At the RPBE//r2SCAN+rVV10 level, the etch step (*O)SiF3 + HF(g) → *OH + SiF4(g) (HF breaking the last Si-O back bond; once the site has reacted with 2 HF) on α-quartz SiO2(10-10) with 7.6 vicinal silanols per nm² (1.31 nm² cell) (remark: not checked against measurements) shows an adsorption energy E_ads before reaction (negative = exothermic) of -0.27 eV, an E(separated products) − E(separated reactants) of -0.69 eV, an energy of the adsorbed products relative to the separated reactants of -0.37 eV and a desorption energy of the gas-phase product of -0.31 eV.
At the one-shot HSE06 on r2SCAN+rVV10 orbitals and geometries level, an M-phase (P21/c) ZrO2 (001) film with 6 layers of metal ions and vacuum on both sides (2x1 cell, bare film, Ge-doped at 1 Zr sites, cell area 54 Å², dopants in the 2nd cation layer) (remark: the same calculation in r2SCAN+rVV10 missed its lab check; the doped film is only metastable with the dopants in the middle) shows a segregation energy of Ge from the film's middle, negative if favorable of -0.312 eV per Ge.
According to HSE06 ΔSCF on r2SCAN+rVV10 geometries, a Si atom (bonded to 3 C and Cl) of intact adsorbed SiMe3Cl on bare amorphous Al2O3 (coverage 0.90 per nm²) (remark: not checked against measurements; one small patch, and a learned potential made the glass; at best metastable, as a reacted form is lower) has a Si 2p3/2 core-level shift with respect to Si bound to 3 C and Cl in gaseous trimethylchlorosilane of 0.59 eV.
According to PBEsol, a single Ag adatom at an A step (with a square microfacet) of Al(111) (remark: the same calculation in r2SCAN+rVV10 missed its lab check on metal adatoms) has an E_ads at the step foot (vs. free atom, negative = bound) of -3.223 eV.